Compound, Space group, Case, Functional, Result
double perovskite Ba2CaReO6, "Fm-3m, cubic", "barium-site rubidium, 1 in 8", DFT (r2SCAN), density of states within about 0.4 eV of the Fermi level 0.423 states/eV per atom
Zr4AuGa, "P4/mcc, tetragonal", "neutral antisite zirconium on the gold sublattice, 24-atom cell", hybrid DFT (HSE06), density of states within about 0.4 eV of the Fermi level 0.902 states/eV per atom
Ba2LaYSe4, "P2/m, monoclinic", "neutral barium vacancy (site 2 of 2), 32-atom cell", DFT-PBEsol, density of states within about 0.4 eV of the Fermi level 0.360 states/eV per atom
Hf3Co4Si4, "Immm, orthorhombic", "neutral antisite cobalt on the hafnium sublattice (6-fold site), 33-atom cell", DFT (r2SCAN), density of states within about 0.4 eV of the Fermi level 0.549 states/eV per atom; spin polarisation near the Fermi level -8.28 %; net spin moment of the cell 4.984 μB; largest spin moment on one atom 1.606 μB